hcp-Ru STGB (10-13)[1-210] with Zr solute, solute on the Ru site 2.3 Å away from the interface plane, boundary area of 0.67 nm² per solute atom / r²SCAN (remark: this method missed its lab check) / segregation energy from a substitutional site in bulk Ru (negative if bound) -0.23 eV